Calculated properties

Crystal	Symmetry	Case	Method	Remark	Result
Ba2SiSe4	Ama2	Al substituting for Si, 1 in 4	r2SCAN	-	calculated largest energy gap near the Fermi level 3.064 eV; calculated energy separation between the highest filled and lowest empty states 0.000 eV
fluorite-type PtAl2	#225	Sb_Pt, 1 in every 16 substituted	r2SCAN	-	average DOS within approximately ±0.4 eV of the Fermi level 0.349 states/eV per atom
FeNi2S4	#141	neutral Ni_S, 28-atom host supercell	HSE06	doubtful	total magnetization of the cell 7.997 Bohr magnetons; maximum spin magnetic moment on a single atom 3.495 Bohr magnetons
Si3C4	#44	N_C (site 6 of 8), dopant: N, 12.5%	LDA	-	average DOS within approximately ±0.4 eV of the Fermi level 0.056 states/eV per atom